DFT results

Compound & System & Theory & Remark & Result \\
\hline
amorphous HfO$_{2}$ with a surface OH density of 6.7 nm⁻² & C atom (in C8H25N4Zr; bonded to 3 H and N; one of 8 alike) of reacted Zr(NMe2)4 (turned into C8H25N4Zr (with H from the slab, on Hf and O)), adsorbate coverage of 0.84 per nm² & HSE06 ΔSCF on r2SCAN+rVV10 geometries & not checked against measurements; one small patch, and a learned potential made the glass; other products may be lower & change in C 1s binding energy from that of C bonded to 3 H and N in tetrakis(dimethylamino)zirconium vapour -0.38 eV \\
α-cristobalite SiO2(101) with 4.9 single silanols per nm² & C atom (in C3H9O3Si; bonded to 2 H, O and Si) of the adsorbed product of the step O-SiMe3* + O3 → O-SiMe2(CH2-OOOH)* (earlier: SiMe3(NMe2) binds at O-H and loses NMe2 as HNMe2), coverage 0.61 per nm² & PBEsol ΔSCF on r2SCAN+rVV10 geometries & not checked against measurements; the product may have lower forms & XPS chemical shift of C 1s with respect to C bonded to 3 H and one Si in gaseous (dimethylamino)trimethylsilane 1.59 eV \\